## (1 0 0) Cs3MgH5 surface (space group I4/mcm, #140), outermost layer Cs, subsurface 2 H
r²SCAN results
surface energy σ: 0.19 J/m²

## (1 0 0) Zr2Ga3 surface (space group Fdd2, #43), outermost layer ZrGa, subsurface Ga
r²SCAN results
surface energy σ: 1.64 J/m²

## (1 0 0) ZrNi4In surface (space group F-43m, #216), outermost layer half a plane of Zr, subsurface 2 Ni
r²SCAN results
surface energy σ: 1.92 J/m²

## (1 1 0) AgNi(CO3)2 surface (space group C2/c, #15), outermost layer half a plane of O, subsurface half a plane of O and C
r²SCAN+U results
surface energy σ: 0.45 J/m²

## BaPb (space group Cmcm), (110) surface, ending in Ba over Pb
r²SCAN results
surface energy σ: 0.63 J/m²

## umbite (K2ZrSi3O9·H2O), (0 0 1) facet, outermost layer H, subsurface H, O, half a plane of O, Si, half a plane of O, KO and KO
r²SCAN results
surface energy σ: 0.74 J/m²

## VCoB3 (space group Cmcm), (110) surface, ending in V over Co
r²SCAN results
surface energy σ: 3.78 J/m²

## (1 0 1) BiAsSe surface (space group Pnma, #62), outermost layer Se, subsurface Bi
r²SCAN+rVV10 results
surface energy σ: 0.44 J/m²

## CaScO(AsO4) (space group C2/c, #15), (1 0 0) facet, outermost layer O, subsurface O and CaScOAs
r²SCAN results
surface energy σ: 0.53 J/m²

## (10-14) rhombohedral GST124 surface, outermost layer half a plane of Ge, subsurface Te
r²SCAN+rVV10 results
surface energy σ: 0.37 J/m²

## (10-11) NiAs-type cobalt(II) selenide surface (space group P63/mmc, #194), outermost layer half a plane of Co, subsurface Se
r²SCAN results
surface energy σ: 0.68 J/m²

## Pd8Ge (space group I4/mmm), (100) surface, ending in half a plane of Pd2Ge over 3 Pd
r²SCAN results
surface energy σ: 1.59 J/m²

## (1 0 0) ErCoSi surface (space group Pnma, #62), outermost layer Er, subsurface Co
r²SCAN results
surface energy σ: 1.82 J/m²

## (0 1 0) TaWB surface (space group Cmcm, #63), outermost layer B, subsurface Ta
r²SCAN results
surface energy σ: 3.46 J/m²

## (1 0 0) MgPdAgGa surface (space group F-43m, #216), outermost layer half a plane of PdAg, subsurface MgGa
r²SCAN results
surface energy σ: 1.31 J/m²

## titanite-type CaGe2O5 (space group C2/c), (10-1) surface, ending in half a plane of GeO2 over O
r²SCAN results
surface energy σ: 1.06 J/m²

## BiTaO4 (space group P-1), (001) surface, ending in O over Bi, O, O, Ta and O
r²SCAN results
surface energy σ: 0.86 J/m²

## (0 0 1) LaCuMnSe3 surface (space group P21/m, #11), outermost layer Se, subsurface MnSe
r²SCAN results
surface energy σ: 0.38 J/m²

## (10-10) Nb3VSe6 surface (space group P6322, #182), outermost layer half a plane of Nb2Se4, subsurface Nb2VSe4
r²SCAN results
surface energy σ: 1.25 J/m²

## (0001) Yb2Sn surface (space group P63/mmc, #194), outermost layer half a plane of Yb, subsurface YbSn
r²SCAN results
surface energy σ: 0.88 J/m²

## EuCu2Sn2 (space group C2/m), (001) surface, ending in Sn over Cu
r²SCAN results
surface energy σ: 1.20 J/m²

## (0001) BaSrZn2Sn2 surface (space group P-3m1, #164), outermost layer half a plane of Sr, subsurface ZnSn
r²SCAN results
surface energy σ: 0.82 J/m²

## (0 1 0) olivine iron phosphate surface, outermost layer O, subsurface FePO2
r²SCAN+U results
surface energy σ: 0.44 J/m²

## (0 0 1) YMg2Co surface (space group P-1, #2), outermost layer Mg, subsurface Mg and Y
r²SCAN results
surface energy σ: 0.72 J/m²

## Ni3Al7 (space group Im-3m), (110) surface, ending in half a plane of Al over Ni
r²SCAN results
surface energy σ: 1.59 J/m²

## brannerite-type ZnV2O6 (space group C2/m), (201) surface, ending in O over O
r²SCAN results
surface energy σ: 0.51 J/m²

## (0 1 1) FeS6F2 surface (space group P-1, #2), outermost layer S, subsurface S and F
r²SCAN+rVV10 results
surface energy σ: 0.17 J/m²

## ScMn6Ge6 (space group P6/mmm), (0001) surface, ending in half a plane of Ge over Ge
r²SCAN results
surface energy σ: 1.66 J/m²

## MgNi2Bi4 (space group Cmcm), (011) surface, ending in MgBi (out of MgBi2) over Bi (out of MgBi2) and Ni
r²SCAN+rVV10 results
surface energy σ: 0.61 J/m²

## (0 1 0) ZnAlON surface (space group Pca21, #29), outermost layer ZnO, subsurface AlN
r²SCAN results
surface energy σ: 1.13 J/m²

## (11-22) Hf5Si3N surface (space group P63/mcm, #193), outermost layer Si, subsurface 2 Hf
r²SCAN results
surface energy σ: 2.02 J/m²

## (0 0 1) AgHg2InTe4 surface (space group I-42m, #121), outermost layer half a plane of Hg, subsurface 2 Te
r²SCAN+rVV10 results
surface energy σ: 0.23 J/m²